Crystal	Space group	Functional	Debye temperature derived from elastic moduli [K]
intermetallic TiRh2Au6	Immm	PET-OMat-S (machine-learned potential)	209.8
Li4Ba2SrCaBi4	C2/m	LDA	231.2
Mg5In2Sn2	C2/m	PBEsol	239.7
Sr3In4Ge2 (strontium indium germanide)	C2/m	PBEsol	232.0
InGa4PAs4	Imm2	PET-MAD-S 1.6 (machine-learned potential)	316.2
KGeF2Cl	P21/m	PBEsol	169.6
Ba2AgCu	P21/m	PBEsol	145.8
intermetallic RuCo2Al	Fm-3m	PBEsol	463.5
SrPt2InSb (strontium platinum indium antimonide)	P2_1/m	PBEsol	164.8
InPd4Bi3	Imm2	r2SCAN	172.2
CaCd2TeO6	R3	PBEsol	419.3
SrNiZnGe2 (strontium nickel zinc germanide)	F222	PBEsol	317.2